Relaxed structures from a DFT study of these cases:
- Mo in place of one Si atom in the top plane of the Si/Ti-terminated C54-TiSi2(131) surface; axes a < b < c
- Mo in place of one Si atom 0.5 Å below the Si/Ti-terminated C54-TiSi2(131) surface; axes a < b < c
- Mo in place of one Si atom 2.8 Å below the Si/Ti-terminated C54-TiSi2(131) surface; axes a < b < c
- Mo in place of one Si atom 4.6 Å below the Si/Ti-terminated C54-TiSi2(131) surface; axes a < b < c

They can include metastable forms, forms that only their symmetry keeps from distorting, and reference structures, such as a clean host or a free molecule. Many lattices were held, and may come from another functional. Learned potentials proposed many of the starting structures, and made any amorphous part.

A slab (1 Mo, 39 Si and 20 Ti atoms), relaxed in rev-vdW-DF2 with the first 18 atoms held:
60
Lattice="8.3057 0 0 -4.139 8.8658 0 0 0 23.3" pbc="T T F"
Si -1.577 3.965 5.5
Si 1.216 3.954 5.54
Ti 3.972 3.96 5.52
Ti -2.25 8.393 5.52
Si 0.507 8.398 5.5
Si 3.299 8.387 5.54
Si 0.493 1.588 6.075
Si 3.285 1.577 6.115
Ti 6.042 1.582 6.095
Ti -0.18 6.015 6.095
Si 2.576 6.021 6.075
Si 5.368 6.01 6.115
Ti -0.194 3.316 7.821
Si 2.562 3.321 7.801
Si 5.355 3.31 7.841
Si -0.868 7.743 7.841
Ti 1.889 7.749 7.821
Si 4.646 7.754 7.801
Si 4.606 0.959 8.32
Si -1.615 5.387 8.326
Ti 1.862 0.942 8.36
Si 7.421 0.935 8.37
Si 1.203 5.364 8.379
Ti 3.949 5.374 8.37
Si 1.19 2.664 10.132
Ti 3.957 2.676 10.108
Si 6.716 2.664 10.089
Ti -2.263 7.104 10.119
Si 0.49 7.096 10.08
Si 3.269 7.096 10.135
Si 0.455 0.309 10.64
Si 3.28 0.299 10.689
Ti 6.006 0.289 10.685
Ti -0.211 4.726 10.692
Si 2.545 4.74 10.675
Si 5.342 4.728 10.688
Si 5.347 2.016 12.431
Si 2.532 2.057 12.357
Si 4.6 6.459 12.376
Ti -0.2 2.017 12.452
Si -0.904 6.437 12.472
Ti 1.867 6.452 12.457
Ti -2.322 8.527 12.918
Si -1.625 4.058 12.952
Ti 3.921 4.094 12.973
Si 0.438 8.505 12.95
Si 1.191 4.068 13.074
Si 3.294 8.49 13.066
Ti 3.946 1.427 14.64
Si 6.592 1.438 14.649
Ti -2.311 5.78 14.642
Si 0.35 5.847 14.745
Si 3.277 5.814 14.742
Si 1.292 1.341 14.809
Mo -1.123 8.003 15.096
Ti -0.262 3.408 15.245
Ti 1.814 7.897 15.197
Si 2.505 3.513 15.273
Si 5.235 3.514 15.305
Si 4.581 7.883 15.373

A slab (1 Mo, 39 Si and 20 Ti atoms), relaxed in rev-vdW-DF2 with the first 18 atoms held:
60
Lattice="8.3057 0 0 -4.139 8.8658 0 0 0 23.3" pbc="T T F"
Si -1.577 3.965 5.5
Si 1.216 3.954 5.54
Ti 3.972 3.96 5.52
Ti -2.25 8.393 5.52
Si 0.507 8.398 5.5
Si 3.299 8.387 5.54
Si 0.493 1.588 6.075
Si 3.285 1.577 6.115
Ti 6.042 1.582 6.095
Ti -0.18 6.015 6.095
Si 2.576 6.021 6.075
Si 5.368 6.01 6.115
Ti -0.194 3.316 7.821
Si 2.562 3.321 7.801
Si 5.355 3.31 7.841
Si -0.868 7.743 7.841
Ti 1.889 7.749 7.821
Si 4.646 7.754 7.801
Si 4.608 0.963 8.315
Si -1.615 5.384 8.328
Ti 1.864 0.942 8.355
Si 7.422 0.936 8.365
Si 1.202 5.36 8.377
Ti 3.949 5.373 8.374
Si 1.197 2.66 10.139
Ti 3.944 2.674 10.128
Si 6.702 2.676 10.074
Ti -2.27 7.092 10.11
Si 0.503 7.075 10.094
Si 3.265 7.091 10.136
Si 0.465 0.3 10.619
Si 3.298 0.258 10.676
Ti 6.017 0.298 10.668
Ti -0.199 4.703 10.723
Si 2.542 4.738 10.691
Si 5.342 4.713 10.719
Si 2.554 2.011 12.265
Ti -0.271 2.029 12.382
Si 5.332 2.045 12.386
Si -0.859 6.459 12.43
Si 4.618 6.45 12.4
Ti 1.881 6.438 12.491
Ti -2.28 8.501 12.85
Si 3.258 8.485 12.932
Si -1.673 4.124 13.019
Ti 3.902 4.079 13.027
Si 0.468 8.565 12.956
Si 1.164 4.048 13.161
Mo 1.484 1.79 14.532
Si 0.335 5.873 14.595
Ti -2.229 6.101 14.669
Ti 4.47 1.573 14.808
Si 3.343 5.827 14.841
Si 7.195 1.157 14.894
Ti 1.778 7.866 15.199
Si -3.534 8.263 15.229
Ti -0.379 3.56 15.278
Si -1.114 8.437 15.289
Si 5.21 3.916 15.492
Si 2.781 3.591 15.585

A slab (1 Mo, 39 Si and 20 Ti atoms), relaxed in rev-vdW-DF2 with the first 18 atoms held:
60
Lattice="8.3057 0 0 -4.139 8.8658 0 0 0 23.3" pbc="T T F"
Si -1.577 3.965 5.5
Si 1.216 3.954 5.54
Ti 3.972 3.96 5.52
Ti -2.25 8.393 5.52
Si 0.507 8.398 5.5
Si 3.299 8.387 5.54
Si 0.493 1.588 6.075
Si 3.285 1.577 6.115
Ti 6.042 1.582 6.095
Ti -0.18 6.015 6.095
Si 2.576 6.021 6.075
Si 5.368 6.01 6.115
Ti -0.194 3.316 7.821
Si 2.562 3.321 7.801
Si 5.355 3.31 7.841
Si -0.868 7.743 7.841
Ti 1.889 7.749 7.821
Si 4.646 7.754 7.801
Si 4.611 0.959 8.329
Si -1.616 5.392 8.314
Ti 1.867 0.94 8.368
Si 7.426 0.931 8.386
Si 1.2 5.365 8.386
Ti 3.946 5.374 8.367
Si 1.203 2.659 10.139
Ti 3.944 2.678 10.111
Si 6.7 2.663 10.082
Ti -2.263 7.1 10.111
Si 0.494 7.105 10.102
Si 3.273 7.09 10.139
Si 0.464 0.291 10.653
Si 3.26 0.308 10.698
Ti 6.028 0.289 10.713
Ti -0.212 4.719 10.658
Si 2.539 4.742 10.673
Si 5.33 4.727 10.668
Ti -0.235 2.05 12.379
Si -0.867 6.401 12.439
Si 4.628 6.447 12.394
Si 2.469 2.045 12.487
Si 5.319 1.994 12.461
Ti 1.903 6.489 12.475
Si -1.657 4.052 12.916
Ti -2.284 8.486 12.941
Si 1.16 4.095 13.022
Ti 3.915 4.089 12.988
Si 0.43 8.495 12.951
Si 3.351 8.531 13.112
Ti -2.256 5.724 14.645
Ti 3.905 1.369 14.655
Si 0.353 5.909 14.654
Mo 0.937 1.172 14.759
Si 6.582 1.451 14.761
Si 3.264 5.766 14.784
Si 2.382 3.359 15.158
Ti -0.328 3.516 15.198
Ti 1.806 7.887 15.216
Si 5.225 3.464 15.302
Si -1.111 8.005 15.316
Si 4.708 7.693 15.374

A slab (1 Mo, 39 Si and 20 Ti atoms), relaxed in rev-vdW-DF2 with the first 18 atoms held:
60
Lattice="8.3057 0 0 -4.139 8.8658 0 0 0 23.3" pbc="T T F"
Si -1.577 3.965 5.5
Si 1.216 3.954 5.54
Ti 3.972 3.96 5.52
Ti -2.25 8.393 5.52
Si 0.507 8.398 5.5
Si 3.299 8.387 5.54
Si 0.493 1.588 6.075
Si 3.285 1.577 6.115
Ti 6.042 1.582 6.095
Ti -0.18 6.015 6.095
Si 2.576 6.021 6.075
Si 5.368 6.01 6.115
Ti -0.194 3.316 7.821
Si 2.562 3.321 7.801
Si 5.355 3.31 7.841
Si -0.868 7.743 7.841
Ti 1.889 7.749 7.821
Si 4.646 7.754 7.801
Ti 1.86 0.943 8.344
Si 4.61 0.963 8.329
Si -1.621 5.378 8.312
Ti 3.946 5.375 8.345
Si 7.408 0.947 8.414
Si 1.205 5.365 8.377
Si 1.205 2.664 10.117
Ti -2.287 7.098 10.078
Si 0.472 7.106 10.079
Si 3.257 7.093 10.121
Ti 3.988 2.652 10.158
Si 6.668 2.665 10.248
Si 0.457 0.289 10.627
Si 3.225 0.29 10.654
Ti 5.991 0.28 10.714
Ti -0.198 4.736 10.65
Si 2.564 4.718 10.667
Si 5.333 4.739 10.663
Si 4.567 6.487 12.33
Ti -0.082 2.031 12.395
Si 2.738 1.968 12.422
Si -0.949 6.443 12.402
Ti 1.82 6.453 12.394
Si -1.63 4.096 12.845
Ti -2.382 8.527 12.94
Si 0.299 8.503 12.924
Si 1.229 4.092 13.028
Ti 3.952 4.116 13.021
Mo 5.742 1.786 13.117
Si 3.225 8.549 13.06
Ti -2.393 5.81 14.603
Si 0.271 5.838 14.609
Si 3.161 5.871 14.678
Ti 3.837 1.31 14.823
Si 1.119 1.351 14.768
Ti -0.37 3.395 15.069
Ti 1.669 7.935 15.108
Si 5.27 3.406 15.245
Si 2.415 3.487 15.186
Si 4.467 7.923 15.222
Si -1.108 7.863 15.254
Si 6.546 1.389 15.615

A slab (1 Mo, 39 Si and 20 Ti atoms), relaxed in rev-vdW-DF2 with the first 18 atoms held:
60
Lattice="8.3057 0 0 -4.139 8.8658 0 0 0 23.3" pbc="T T F"
Si -1.577 3.965 5.5
Si 1.216 3.954 5.54
Ti 3.972 3.96 5.52
Ti -2.25 8.393 5.52
Si 0.507 8.398 5.5
Si 3.299 8.387 5.54
Si 0.493 1.588 6.075
Si 3.285 1.577 6.115
Ti 6.042 1.582 6.095
Ti -0.18 6.015 6.095
Si 2.576 6.021 6.075
Si 5.368 6.01 6.115
Ti -0.194 3.316 7.821
Si 2.562 3.321 7.801
Si 5.355 3.31 7.841
Si -0.868 7.743 7.841
Ti 1.889 7.749 7.821
Si 4.646 7.754 7.801
Si 4.614 0.943 8.314
Si -1.626 5.392 8.316
Ti 1.868 0.942 8.378
Si 7.423 0.934 8.388
Si 1.199 5.359 8.383
Ti 3.951 5.368 8.379
Ti 3.897 2.713 10.047
Si 1.17 2.675 10.148
Si 6.691 2.656 10.096
Ti -2.253 7.106 10.13
Si 0.489 7.092 10.101
Si 3.29 7.081 10.14
Si 0.468 0.31 10.653
Si 3.305 0.321 10.734
Ti 6.05 0.254 10.693
Ti -0.232 4.74 10.696
Si 2.51 4.771 10.683
Si 5.323 4.71 10.758
Mo 5.183 2.146 12.27
Ti -0.196 2.078 12.411
Si 2.526 2.132 12.392
Si 4.646 6.534 12.403
Si -0.875 6.474 12.482
Ti 1.876 6.482 12.466
Si -1.643 4.133 13.017
Si 0.478 8.543 12.961
Ti -2.296 8.574 12.969
Si 1.167 4.125 13.098
Ti 3.888 4.237 13.079
Si 3.294 8.536 13.052
Si 6.534 1.521 14.485
Ti 3.921 1.462 14.619
Si 1.228 1.461 14.709
Ti -2.29 5.925 14.7
Si 0.356 5.929 14.753
Si 3.284 5.962 14.786
Si 5.315 3.546 15.23
Ti 1.815 7.974 15.246
Ti -0.27 3.483 15.268
Si 2.443 3.567 15.289
Si -3.705 8.029 15.286
Si -0.963 8.034 15.274

A slab (1 Mo, 39 Si and 20 Ti atoms), relaxed in rev-vdW-DF2 with the first 18 atoms held:
60
Lattice="8.3057 0 0 -4.139 8.8658 0 0 0 23.3" pbc="T T F"
Si -1.577 3.965 5.5
Si 1.216 3.954 5.54
Ti 3.972 3.96 5.52
Ti -2.25 8.393 5.52
Si 0.507 8.398 5.5
Si 3.299 8.387 5.54
Si 0.493 1.588 6.075
Si 3.285 1.577 6.115
Ti 6.042 1.582 6.095
Ti -0.18 6.015 6.095
Si 2.576 6.021 6.075
Si 5.368 6.01 6.115
Ti -0.194 3.316 7.821
Si 2.562 3.321 7.801
Si 5.355 3.31 7.841
Si -0.868 7.743 7.841
Ti 1.889 7.749 7.821
Si 4.646 7.754 7.801
Si 4.627 0.943 8.315
Si -1.598 5.423 8.31
Ti 3.913 5.388 8.299
Ti 1.865 0.94 8.367
Si 7.419 0.93 8.401
Si 1.188 5.363 8.398
Si 1.172 2.647 10.127
Ti 3.96 2.614 10.112
Si 0.489 7.103 10.089
Si 3.317 7.06 10.139
Ti -2.24 7.159 10.117
Si 6.716 2.624 10.155
Mo 5.266 4.775 10.449
Ti 6.033 0.247 10.699
Si 0.467 0.313 10.701
Si 3.281 0.291 10.719
Ti -0.202 4.713 10.664
Si 2.554 4.704 10.666
Si 2.551 2.041 12.407
Si 5.356 2.003 12.446
Si -0.891 6.442 12.437
Ti 1.876 6.472 12.43
Si 4.683 6.48 12.382
Ti -0.193 2.029 12.481
Si -1.695 4.1 12.831
Ti 3.931 4.116 12.933
Si 1.204 4.075 13.026
Si 0.456 8.503 12.964
Ti -2.277 8.551 12.998
Si 3.319 8.485 13.074
Ti 3.947 1.382 14.668
Si 6.582 1.425 14.679
Ti -2.256 5.816 14.652
Si 0.382 5.867 14.673
Si 3.34 5.857 14.69
Si 1.229 1.404 14.761
Ti -0.275 3.45 15.193
Si 2.558 3.513 15.195
Si 5.258 3.509 15.244
Ti 1.829 7.873 15.228
Si -3.668 7.923 15.292
Si -0.951 7.933 15.289

A slab (1 Mo, 39 Si and 20 Ti atoms), relaxed in rev-vdW-DF2 with the first 18 atoms held:
60
Lattice="8.3057 0 0 -4.139 8.8658 0 0 0 23.3" pbc="T T F"
Si -1.577 3.965 5.5
Si 1.216 3.954 5.54
Ti 3.972 3.96 5.52
Ti -2.25 8.393 5.52
Si 0.507 8.398 5.5
Si 3.299 8.387 5.54
Si 0.493 1.588 6.075
Si 3.285 1.577 6.115
Ti 6.042 1.582 6.095
Ti -0.18 6.015 6.095
Si 2.576 6.021 6.075
Si 5.368 6.01 6.115
Ti -0.194 3.316 7.821
Si 2.562 3.321 7.801
Si 5.355 3.31 7.841
Si -0.868 7.743 7.841
Ti 1.889 7.749 7.821
Si 4.646 7.754 7.801
Si 4.604 0.954 8.322
Ti 1.863 0.935 8.381
Si 7.424 0.929 8.37
Si 1.204 5.367 8.374
Ti 3.964 5.372 8.419
Si -1.656 5.34 8.452
Si 6.694 2.689 10.014
Si 1.202 2.662 10.123
Ti 3.964 2.691 10.1
Ti -2.323 7.132 10.14
Si 0.448 7.142 10.067
Si 3.217 7.124 10.127
Si 0.418 0.333 10.674
Si 3.218 0.32 10.716
Ti 5.971 0.316 10.689
Ti -0.125 4.741 10.681
Si 2.693 4.794 10.747
Mo 5.652 4.638 11.322
Ti -0.305 2.104 12.375
Si 2.458 2.112 12.39
Si 5.242 2.088 12.39
Si -0.985 6.483 12.415
Ti 1.746 6.532 12.436
Si 4.428 6.585 12.412
Ti -2.38 8.614 12.986
Si 0.335 8.586 12.958
Si 1.136 4.122 13.127
Si 3.18 8.597 13.077
Ti 3.802 4.148 13.201
Si -1.635 3.948 13.401
Ti -2.456 5.948 14.576
Si 1.143 1.482 14.705
Ti 3.86 1.512 14.653
Si 6.516 1.58 14.683
Si 0.207 5.956 14.668
Si 3.149 6.016 14.753
Ti 1.675 8.008 15.234
Si 2.342 3.584 15.345
Si -1.09 8.043 15.297
Si 4.493 8.057 15.291
Ti -0.275 3.528 15.413
Si 5.246 3.618 15.51
